Computed values

According to r2SCAN+rVV10, ReBrCl₃ in C2/m has an electrons per atom (filled shells, Re 5d) of 5.2, a band centre from the valence band top (filled shells, Re 5d) of -3.46 eV, an electrons per atom (filled shells, Br 4p) of 5.1, a band centre from the valence band top (filled shells, Br 4p) of -3.12 eV, an electrons per atom (filled shells, Cl 3p) of 5.3 and a band centre from the valence band top (filled shells, Cl 3p) of -3.27 eV.
According to r2SCAN+U, CuCoF₄ in I4/mcm has an electrons per atom (filled shells, Cu 3d) of 9.1, a band centre from the valence band top (filled shells, Cu 3d) of -1.61 eV, an electrons per atom (filled shells, Co 3d) of 7.1, a band centre from the valence band top (filled shells, Co 3d) of -2.35 eV, an electrons per atom (filled shells, F 2p) of 5.7 and a band centre from the valence band top (filled shells, F 2p) of -3.97 eV.
At the r2SCAN+U level, Na₂SrNpF₈ in I-4m2 shows an electrons per atom (filled shells, Np 6d) of 1.1, a band centre from the valence band top (filled shells, Np 6d) of -4.26 eV, an electrons per atom (filled shells, Np 5f) of 3.6, a band centre from the valence band top (filled shells, Np 5f) of -0.63 eV, an electrons per atom (filled shells, F 2p) of 5.6 and a band centre from the valence band top (filled shells, F 2p) of -3.20 eV.
At the r2SCAN level, K₃Tl₃PtO₈ in R-3m shows an electrons per atom (filled shells, K 3p) of 5.9, a band centre from the valence band top (filled shells, K 3p) of -12.65 eV, an electrons per atom (filled shells, Tl 6s) of 0.9, a band centre from the valence band top (filled shells, Tl 6s) of -5.31 eV, an electrons per atom (filled shells, Tl 6p) of 0.7 and a band centre from the valence band top (filled shells, Tl 6p) of -3.19 eV.
At the r2SCAN level, In₁₄BiSb in Amm2 shows an electrons per atom (filled shells, In 5s) of 1.3, a band centre from the Fermi level (filled shells, In 5s) of -4.84 eV, an electrons per atom (filled shells, In 5p) of 1.7, a band centre from the Fermi level (filled shells, In 5p) of -3.38 eV, an electrons per atom (filled shells, Bi 6s) of 1.8 and a band centre from the Fermi level (filled shells, Bi 6s) of -10.76 eV.
At the r2SCAN level, SrGa₅ in I4/mmm shows an electrons per atom (filled shells, Ga 4s) of 1.1, a band centre from the Fermi level (filled shells, Ga 4s) of -6.69 eV, an electrons per atom (filled shells, Ga 4p) of 2.2 and a band centre from the Fermi level (filled shells, Ga 4p) of -3.49 eV.
According to r2SCAN+rVV10, Tl₂SrInCl₅ in Cmc2₁ has an electrons per atom (filled shells, Tl 6s) of 1.9, a band centre from the valence band top (filled shells, Tl 6s) of -3.54 eV, an electrons per atom (filled shells, Tl 6p) of 0.8, an electrons per atom (filled shells, In 5s) of 1.9, a band centre from the valence band top (filled shells, In 5s) of -1.95 eV and an electrons per atom (filled shells, In 5p) of 0.8.
At the r2SCAN level, Sc₂Zn₂Ga in C2/m shows an electrons per atom (filled shells, Sc 3d) of 2.0, a band centre from the Fermi level (filled shells, Sc 3d) of -1.42 eV, an electrons per atom (filled shells, Zn 3d) of 9.9, a band centre from the Fermi level (filled shells, Zn 3d) of -7.37 eV, an electrons per atom (filled shells, Ga 4s) of 1.4 and a band centre from the Fermi level (filled shells, Ga 4s) of -6.71 eV.